DFT results

When an O atom (neighbours Ga at 1.86 Å (which has 4 O), Ga at 1.97 Å (5 O), In at 2.11 Å (6 O); 2.4 Å from the defect) at an O vacancy (charge 0; the missing O was bonded to 2 Ga and 1 Zn; nearest metals Zn at 1.5 Å, Ga at 1.6 Å, Ga at 2.3 Å, Ga at 2.5 Å and Ga at 3.4 Å) in amorphous In-Ga-Zn oxide (In:Ga:Zn = 2:1:1) is calculated with r2SCAN ΔSCF (remark: not checked against measurements; a learned potential made the glass), the O 1s core-level shift (CLS) from the mean O binding energy in the pristine film is 0.09 eV.
When the reaction Si2H6* → SiH3SiH2* + H* on Si-terminated IrSi(011) (axes b < a < c) is calculated with optB88-vdW//rev-vdW-DF2 (remark: the same calculation in rev-vdW-DF2 missed its lab check; it probably has a faster way to split), the activation energy from the adsorbed reactant is 0.30 eV and the transition-state energy relative to the gas-phase reactant is -0.16 eV.
When ruthenium replacing gold at the intrinsic stacking fault on the (111) plane in Au [Fm3̄m] is calculated with r²SCAN (remark: not checked against measurements), the E_seg at the site nearest the fault plane, negative for binding is 0.130 eV and the segregation energy at the lowest-energy site near the fault (negative = bound) is 0.010 eV.
When C on O's site in rutile GeO2 [P42/mnm] (with the pure elements as reservoirs) is calculated with HSE (remark: not checked against measurements), the formation energy with the Fermi level at midgap is 7.52 eV, the most stable charge state with the Fermi level at midgap is 0.00 e, the formation energy at the VBM for charge state 0 is 7.52 eV and the formation energy at the VBM for charge state -1 is 9.63 eV.